Q: What does r²SCAN+rVV10 give for the reaction Mg-O + NH3 → Mg-NH2 + H-O of one molecule with one Mg-O bond in vitreous CaMgSi2O6 (at one 2.19 Å bond picked as typical, with the attacked Mg bonded to 6 O, and the leaving O to 1 Si, 2 Mg and 1 Ca at angles of 93°, 113° and 138° to the bond, in the product) (remark: a learned potential made the glass; other bonds change too)?
A: The net charge on the attacked Mg by Bader partitioning is 1.68 e, the Bader charge of the leaving oxygen is -1.52 e, the q_Bader(N of the molecule) is -1.61 e and the QTAIM charge of the transferred H atom is 0.64 e.

Task: estimate the binary-encounter-Bethe (BEB) theory on G0W0 levels//ωB97X-D3(BJ) result for gaseous IrO2Cl2 (name: dichlorodioxoiridium) (remark: not checked against measurements).
Answer: ionization rate constant K_iz for Maxwellian electrons at T_e = 2 eV 2.1e-16 m³/s, ionization rate constant K_iz for Maxwellian electrons at T_e = 3 eV 2.1e-15 m³/s, ionization rate constant K_iz for Maxwellian electrons at T_e = 5 eV 1.6e-14 m³/s and ionization rate constant K_iz for Maxwellian electrons at T_e = 10 eV 9.1e-14 m³/s

Task: estimate the PBE0-D3(BJ)/SMD//B3LYP-D4 result for aqueous silicon–hydrogen bond oxidation in the Si(SiH3)2F–H cluster model of Si with ClO⁻ as the oxidant (3 further explicit waters, etchant at 1 mol/L, multistep oxidation) (remark: this method missed its lab check; the change with temperature is unreliable; only the oxidant's O transfer was searched, and its Cl transfer may be much faster).
Answer: log10 of the reaction rate per bond in 1/s from the Eyring equation at 80 °C with 1 M etchant 5.3

Q: What does harmonic transition-state theory on rev-vdW-DF2 give for the reaction Ni(tmeda)Cl2* → NiCl2* + tmeda* on Al/Ni-terminated NiAl(110) precovered with 11.0 H per nm² (1.64 nm² cell, tmeda: tetramethylethylenediamine) (remark: this method missed its lab check on clean surfaces' barriers; any barrier to entering the layer is left out; only an estimate, as no saddle converged; may be too fast, as any rise to the separated fragments isn't counted)?
A: The log10 of the reactive sticking probability at 300 °C, assuming no blocking by the layer is 0.0.

Q: What does harmonic transition-state theory on r²SCAN+rVV10//rev-vdW-DF2 give for the loss of one H atom from adsorbed CH2C(O)CCHC to the Ir(100) surface, leaving CHC(O)CCHC* and H* (remark: the same calculation in rev-vdW-DF2 missed its lab check on barriers)?
A: The log10 k_fwd (s⁻¹) at 200 °C is 10.8, the log10 k_fwd (s⁻¹) at 300 °C is 11.4, the log10 k_fwd (s⁻¹) at 400 °C is 11.7 and the log10(k_rev/s⁻¹) at 300 °C, per site at unit coverages is 5.9.

Q: What does r²SCAN on HSE06 geometries give for the beryllium-silicon pair (Be_C–Si_C) in diamond (C) (charge -1, spin 1/2, about C3v symmetry, nucleus: Be with 3 C at 1.61 Å and 1 Si at 1.86 Å, part of the defect, 1.86 Å from the atom with the most spin)?
A: The ⁹Be isotropic hyperfine interaction constant a is -16.1 MHz, the ⁹Be anisotropic hyperfine parameter b (A∥ = a + 2b) is -5.32 MHz, the ⁹Be quadrupole coupling constant is 1.61 MHz and the site spin magnetisation (Voronoi-cell integration) is 0.225 electrons.

Q: What does r²SCAN+rVV10 give for the band of the symmetric Si-Cl stretch of Cl bonded to Si (one mode per cell) at the reacting site after the step SiCl2(g) → SiCl2* (at neighbouring atoms of two dimers in one row (bare Ge and bare Ge)) on bare silicon (001) surface with a 2×1 reconstruction (2.4 nm² cell) (remark: not checked against measurements; the product may have lower forms)?
A: The infrared intensity I_⊥ (per cell, field perpendicular to the surface plane) is 48 km/mol.

Task: estimate the rev-vdW-DF2 result for Mo substituting for one Si atom at a depth of 5.1 Å in Si/Ti-terminated Ti5Si3(0001).
Answer: signed vertical distance of Mo above the clean slab's top atoms -5.09 Å, off-centre displacement of the molybdenum atom 0.25 Å, minimum Mo–Ti interatomic distance 2.56 Å, minimum Mo–Si interatomic distance 2.77 Å, net charge on molybdenum (Bader partitioning) -1.31 e and Δr_max (host atoms) 0.19 Å

Task: estimate the r²SCAN on r²SCAN+rVV10 geometries result for a surface Hf atom (bonded to 6 O, and to O of the adsorbate; 1.0 Å below the adsorbate-free surface's top heavy atom) beside the adsorbed product of the step O-H* + O-MoO2Cl* → (O)2MoO2* + HCl (earlier: MoO2Cl2 binds at O-H and loses Cl as HCl) on hydroxylated m-HfO2(001) slab with 7.6 bridge-bonded OH per nm² of surface (coverage 0.95 per nm²) (remark: the product may have lower forms).
Answer: ground-state partial charge on Hf from Bader analysis 2.64 e and QTAIM charge of Hf in the presence of the core hole, including the hole's charge 2.79 e

Task: estimate the transition-state theory with Eckart tunneling on ωB97M-V//ωB97X-D3(BJ) result for the vapor-phase conversion of AlH(CH3)2 to Al(N(CH3)2)(CH3)2 by protonolysis with HN(CH3)2 (byproduct H2) (remark: this method missed its lab check on rates).
Answer: log10 of the high-pressure-limit rate constant (cm³ molecule⁻¹ s⁻¹) at 100 °C -14.9, log10 of the high-pressure-limit rate constant (cm³ molecule⁻¹ s⁻¹) at 200 °C -14.8, log10 of the high-pressure-limit rate constant (cm³ molecule⁻¹ s⁻¹) at 300 °C -14.7 and log10 of the high-pressure-limit rate constant (cm³ molecule⁻¹ s⁻¹) at 400 °C -14.6

Task: estimate the r²SCAN with a full core hole result for an O atom (neighbours In at 2.02 Å (which has 4 O), In at 2.09 Å (5 O), In at 2.16 Å (5 O); 2.61 Å from the defect) at an O vacancy (charge 0; the missing O was bonded to 1 In, 1 Ga and 1 Zn; nearest metals Zn at 1.6 Å, Ga at 1.6 Å, In at 2.2 Å, Ga at 3.2 Å and Ga at 3.7 Å) in In-Ga-Zn oxide (amorphous, 3:2:1 metal atomic ratio) (1 eV broadening, energy scale calibrated to ZnO's measured peak) (remark: such values missed their lab check; a learned potential made the glass).
Answer: O K-edge absorption threshold (taken at a cross-section of 0.25 Mb) 531.06 eV, O K-edge XAS centroid (528–548 eV) 538.22 eV, 1st peak energy in O K-XANES (of 2 peaks) 532.2 eV and energy of the 2nd of 2 peaks in the O K-edge XANES 538.4 eV

Q: What does HSE06 hybrid DFT give for the carbon-yttrium pair (C_O–Y_Hf) in ordered Hf0.5Zr0.5O2 in Pc, No. 7 (polar orthorhombic phase, Hf and Zr in alternate (001) planes, charge 0, spin 1/2, on the O site with 2 Hf and 2 Zr at a mean 2.19 Å, about C1 symmetry, nucleus: O with 2 Zr at 2.10 to 2.17 Å, 1 Hf at 2.18 Å and 1 Y at 2.23 Å, 2.89 Å from the atom with the most spin) (remark: this charge is never the stable one)?
A: The Fermi contact hyperfine coupling a_iso of ¹⁷O is -6.00 MHz, the anisotropic part b of the ¹⁷O hyperfine interaction (A∥ = a_iso + 2b) is -2.17 MHz, the ¹⁷O nuclear quadrupole coupling e²Qq/h is -1.48 MHz, the η_Q is 0.81, the site spin magnetisation (Voronoi-cell integration) is 0.015 electrons and the s-orbital spin population in the atom's PAW sphere is 0.001 electrons.

Q: What does LAK on r²SCAN geometries give for an O atom (bonded to 3 Ga; 3.08 Å from the defect) at an O vacancy (charge +2; the missing O was bonded to 4 Ga; nearest metals Ga at 2.2 Å, Ga at 2.3 Å, Ga at 3.1 Å, Ga at 3.1 Å and Ga at 3.1 Å) in non-crystalline In-Ga oxide of metal composition In:Ga = 1:5 (remark: such values missed their lab check; a learned potential made the glass; includes a lasting rearrangement of the glass)?
A: The NQCC C_Q for ¹⁷O is 5.26 MHz.

Task: estimate the r²SCAN with half a core hole result for an O atom (neighbours Zn at 1.91 Å (which has 4 O), In at 2.08 Å (6 O), In at 2.13 Å (6 O)) in non-crystalline In-Zn oxide of metal composition In:Zn = 1:5 (defect-free, quenched sample 5, 1 eV broadening, energy scale calibrated to ZnO's measured peak) (remark: such values missed their lab check; a learned potential made the glass).
Answer: O K-edge absorption threshold (taken at a cross-section of 0.25 Mb) 531.29 eV, O K-edge XAS centroid (528–548 eV) 538.45 eV, 1st peak energy in O K-XANES (of 2 peaks) 533.2 eV and energy of the 2nd of 2 peaks in the O K-edge XANES 537.7 eV

Q: What does PBEsol on r²SCAN+rVV10 geometries give for W in place of Hf at the 180° domain wall on (100) in polar orthorhombic (Pca21) HfO2 (with the tetragonal pattern kept and the polar layers in register, charge +2, defect at (0, 0, 0) of the non-polar parent's cell, one defect per 51 Å² of wall, wall moving with oxygen staying in its cation tetrahedron) (remark: not checked against measurements; depends on the cell's width)?
A: The DW migration barrier, defect-free, same wall area is 0.321 eV.

Q: What does r²SCAN with half a core hole give for an O atom (neighbours Ga at 2.09 Å (which has 5 O), In at 2.18 Å (5 O), In at 2.18 Å (6 O), Zn at 2.29 Å (4 O), In at 2.29 Å (6 O)) in In-Ga-Zn oxide (amorphous, 3:1:1 metal atomic ratio) (defect-free, quenched sample 7, 1 eV broadening, energy scale calibrated to ZnO's measured peak) (remark: not checked against measurements; a learned potential made the glass)?
A: The O K-edge absorption cross section at the 1st of 4 peaks is 1.15 Mb, the O K-edge absorption cross section at the 2nd of 4 peaks is 0.88 Mb, the O K-edge NEXAFS cross section at the 3rd of 4 maxima is 0.78 Mb and the photoabsorption cross-section σ at O K-edge peak 4 of 4 is 0.55 Mb.

Q: What does r²SCAN+rVV10 give for wurtzite AlN with Mg on 8.33% of the cation sites and Ti on 8.33% of the cation sites ((0001) film at -1% biaxial strain, one quasi-random Al40Mg4Ti4N48 cell)?
A: The average bond length of Mg is 2.030 Å.

Task: estimate the r2SCAN meta-GGA result for an In atom (with a share of the trapped electrons; neighbours O at 2.18, 2.48 and 2.50 Å; nearest metal Zn at 3.24 Å; 2.26 Å from the defect) at an O vacancy holding two H (charge 0; as one H on metal and a hydroxyl; the missing O was bonded to 3 In; nearest metals In at 2.0 Å, In at 2.2 Å, In at 2.3 Å, Zn at 3.0 Å and In at 3.2 Å) in amorphous InGaZnO4 (remark: not checked against measurements; a learned potential made the glass; includes a lasting rearrangement of the glass; with the core hole its sign may differ).
Answer: In 1s binding energy shift without final-state effects, relative to the In average in the defect-free film -0.05 eV and ΔE_B(In 1s, initial state) with respect to the same site in the defect-free cell -0.31 eV

Task: estimate the r²SCAN-D4/SMD//B3LYP-D4 result for the aqueous cleavage of the Ge-O bond of GeF3-OSi(OH)3 (a cluster model of a silicate of Ge) by acid hydrolysis with H3O⁺ (3 further explicit waters, etchant at 1 mol/L, associative path) (remark: this method missed its lab check).
Answer: maximum Gibbs energy rise from the reactants or any minimum to a later transition state at 25 °C 30.6 kJ/mol and log10 of the reaction rate per bond in 1/s from the Eyring equation at 25 °C with 1 M etchant 7.4

Q: What does r²SCAN+rVV10 give for a single Cu adatom on a pseudomorphic Cu bilayer on the Pt(111) surface (remark: not checked against measurements; it's partly embedded in the top layer; the slab's magnetism may be an artefact; the added element's arrangement is assumed)?
A: The activation energy for adatom hopping along the easiest direction is 0.199 eV and the activation energy for adatom exchange with a surface atom is 0.093 eV.

Q: What does PBEsol with a finer k-mesh on r²SCAN+rVV10 geometries give for a shorted capacitor of monoclinic (P21/c) ZrO2 (001) between O-ended RuO2(100) electrodes (8 cation planes thick, clamped to the polar phase's lattice, twofold axis a along the polar phase's long axis, rutile RuO2 strained to fit the film, abrupt single-domain model) (remark: the same calculation in HSE06 missed its lab check; an electrode reconstructed)?
A: The n-type Schottky barrier height Φ_Bn (mean of the two interfaces) is 2.15 eV and the Φ_Bp (mean of top and bottom interfaces) is 1.50 eV.

Task: estimate the DD-PBE0 on HSE06 geometries result for Mg on In's site next to interstitial F in bixbyite In2O3 in Ia-3 (charge -1, spin 1/2, on the In site with 6 O at a mean 2.18 Å, about C1 symmetry, nucleus: O with 3 In at 2.12 to 2.18 Å and 1 Mg at 2.19 Å, 2.61 Å from the atom with the most spin) (remark: a lower, rearranged state exists).
Answer: Fermi contact hyperfine coupling a_iso of ¹⁷O -17.7 MHz, anisotropic part b of the ¹⁷O hyperfine interaction (A∥ = a_iso + 2b) -11.9 MHz, ¹⁷O nuclear quadrupole coupling e²Qq/h 1.72 MHz and site spin magnetisation (Voronoi-cell integration) 0.068 electrons

Q: What does r²SCAN ΔSCF on r²SCAN+rVV10 geometries give for a Cl atom (in Cl2Zr; bonded to Zr; one of 2 alike) of the adsorbed product of the step O-H* + O-ZrCl3* → (O)2ZrCl2* + HCl (earlier: ZrCl4 binds at O-H and loses Cl as HCl) on SiO2(101) (α-cristobalite, single SiOH: 4.9 nm⁻²) (coverage 0.61 per nm²) (remark: its lab check passed, but had no case like this; the product may have lower forms)?
A: The Cl 2p3/2 binding energy (referenced to the vacuum level of the adsorbate-free surface, calibrated to one measured line) is 204.98 eV.

Task: estimate the HSE06-D3(BJ)//r²SCAN+rVV10 result for the etch step HCl(g) → Cl (on 1 Al) + H (on 1 OH) (HCl splitting its H-Cl bond, starting over Al and O) on hydroxylated α-Al2O3(1-102), with 4.1 terminal OH and 4.1 bridging OH per nm² (1.22 nm² cell) (remark: not checked against measurements).
Answer: product energy minus the sum of the isolated reactant energies -1.71 eV and ΔE_min of the same dissociation, separated reactants → lowest product found, any bonding -1.84 eV